Simulation summary

* LiLaSb (F-43m): r2SCAN net spin moment 0.00 μ_B/atom
* CuAlO2–CuGaO2 alloy (50% CuGaO2) doped with Mg to 10^20.5 cm⁻³, grown at 700 °C, anion share 0.6, copper share 1 and a hydrogen partial pressure of 10^−2 bar, with a post-growth anneal at 600 °C: r2SCAN (remark: hydrogen from H2 or its compound with the anion, whichever gives it the lower chemical potential; in holes, at the solubility limit) base-10 logarithm of the doping limit per cm³ 20.98
* Ge grown at 800 °C and doped with Ga to 10^19.25 cm⁻³: r2SCAN log10 p (cm^-3) 19.25, acceptor level E_A 0.00847 eV
* BaZn (Pm-3m), (221) surface: PBE surface energy per unit area 0.46 J/m^2
* CaMg2Cl6 (P-31m): r2SCAN optical dielectric constant calculated with r2SCAN 2.72
* KAlSe2 (I-42d): r2SCAN net spin moment 0.00 μ_B/atom
* LuPdTe (F-43m): PBEsol, harmonic lowest Γ-point optical phonon frequency (PBEsol, negative if imaginary) 109 cm-1, GGA-PBEsol frequency of the top Gamma-point phonon excluding the LO shift 131 cm-1, lowest cell-doubling zone-boundary phonon frequency from PBEsol (imaginary frequencies given as negative) -23 cm-1, most negative imaginary-mode wavenumber calculated with the PBEsol functional (0 if none) -23 cm-1, ω_max (PBEsol phonons) 144 cm-1
* In3Te2Se2 (P-3m1): optB86b-vdW ΔH_f -0.30 eV atom⁻¹